Calculated properties

| formula | symmetry | theory | result |
|---|---|---|---|
| K4LiPu3O8 | #166 | DFT-r2SCAN | formation energy -2.61 eV per atom |
| Na(O2)F2 | #2 | r2SCAN+rVV10 | mean electron effective mass 2.80 electron masses |
| Rb4LaCe3S8 | #166 | r2SCAN+rVV10 | mean Bader charge (Rb) 0.80 e; mean Bader charge (La) 1.92 e; mean Bader charge (Ce) 1.89 e; mean Bader charge (S) -1.35 e |
| Y3Bi2S | #164 | r2SCAN+rVV10 | states at the Fermi level 0.30 per eV per atom |
| cesium tetrafluoroarsenate(III) (CsAsF4) | #4 | DFT-HSE06 | calculated band gap 6.22 eV |
| HfZrCSe | #187 | DFT-r2SCAN | interband ε2 (0.5 eV) 38; interband ε2 (0.75 eV) 32; interband ε2 (1 eV) 32; interband ε2 (1.25 eV) 28; interband ε2 (1.5 eV) 23; interband ε2 (2 eV) 12 |
| 6H-A phase of Ba3NiSb2O9 | - | DFT-HSE06 | calculated band gap 4.38 eV |
| CaZn | #62 | DFT-r2SCAN | resistivity times mean free path along worst axis 23.1 ×10⁻¹⁶ Ω m² |
| LaPt2In7 | #139 | DFT-r2SCAN | nearest neighbours (Pt–In) 2.74 Å; nearest neighbours (La–In) 3.30 Å |
| Ti2Cr3Si4 | #14 | DFT-r2SCAN | field gradient Vzz (Ti) 0.57 ×10²¹ V/m²; field gradient's asymmetry (Ti) 0.57; quadrupole coupling size (Ti) 3.42 MHz; highest NQR line (Ti) 0.708 MHz |
| miassite (Rh17S15) | - | DFT-r2SCAN | mean Bader basin volume (Rh) 15.3 Å³; mean Bader basin volume (S) 15.4 Å³ |
| Rb2PuHfTe4 | #10 | r2SCAN+rVV10 | net magnetic moment 0.00 μB per atom |